Computed values

According to HSE06, free-standing 2H-MoTe2 monolayer with Ti at the Mo site (remark: a charge is only barely stable; such values missed their lab check) has an E(+1/0) - E_VBM of 0.04 eV, an E_CBM - E(+1/0) of 1.53 eV and a (+1/0) charge transition level relative to the vacuum level of -5.18 eV.